isolated slab with 8 metal-atom layers built from bulk ferroelectric Pca21 HfO2 in the (101) orientation, polar axis along c, 1 HCl adsorbed on each surface per 36 Å² cell | r²SCAN+rVV10 (remark: not checked against measurements; it may have no barrier to the lower form; only metastable) | spacing between cation layers 7 and 8 (counted from the polarization's positive face) 1.693 Å